Computed values

formula, space group, case, functional, result
rocksalt ScSe, -, spin-orbit: if heavy, r2SCAN with the coupling to phonons, "Sommerfeld coefficient γ (r2SCAN, SOC-corrected where applicable) 7.05 mJ/(mol K²)"
Sc5CN4, "I4/m, No. 87", -, r2SCAN with the coupling to phonons, "Sommerfeld coefficient γ (r2SCAN, SOC-corrected where applicable) 8.14 mJ/(mol K²)"
Ti4N3, "C2/m, No. 12", -, r2SCAN with the coupling to phonons, "Sommerfeld coefficient γ (r2SCAN, SOC-corrected where applicable) 11.53 mJ/(mol K²)"
WRu3, "P63/mmc, No. 194", -, "Eliashberg theory (on r2SCAN's linear response, with PBEsol's spin-orbit correction)", "Sommerfeld coefficient γ (r2SCAN, SOC-corrected where applicable) 20.18 mJ/(mol K²); anisotropic Eliashberg T_c (r2SCAN, with any spin-orbit correction) 10.0 K; electron-phonon mass enhancement parameter λ 0.88; isotropic Eliashberg T_c (r2SCAN, SOC-corrected where applicable) 9.4 K; superconducting gap variation across the Fermi surface (r2SCAN, SOC-corrected where applicable) 41 %; r2SCAN London penetration depth λ_L in the clean limit, including any SOC correction 51 nm"
Sc6S5, "C2/m, No. 12", -, r2SCAN with the coupling to phonons, "Sommerfeld coefficient γ (r2SCAN, SOC-corrected where applicable) 16.70 mJ/(mol K²)"
Li2PdCuH6, "Fm-3m, No. 225", spin-orbit: if heavy, r2SCAN with the coupling to phonons, "Sommerfeld coefficient γ (r2SCAN, SOC-corrected where applicable) 5.55 mJ/(mol K²)"
Sc2BC2, "I4/mmm, No. 139", spin-orbit: if heavy, r2SCAN with the coupling to phonons, "Sommerfeld coefficient γ (r2SCAN, SOC-corrected where applicable) 5.22 mJ/(mol K²)"
TiV3O, P4/mmm, spin-orbit: if heavy, r2SCAN with the coupling to phonons, "Sommerfeld coefficient γ (r2SCAN, SOC-corrected where applicable) 11.12 mJ/(mol K²)"